{"compound": "zinc-blende ZnS", "method": "DD-r²SCANH", "calculated maximum gap around the Fermi energy [eV]": 3.853, "calculated occupied-unoccupied gap [eV]": 3.853, "measured": "band gap 3.7 eV (zinc blende)"}
{"compound": "GaSF", "system": "Br_S defect in a sheet, 1 out of 12", "method": "r²SCAN+D4", "calculated maximum gap around the Fermi energy [eV]": 3.911, "calculated occupied-unoccupied gap [eV]": 0.000}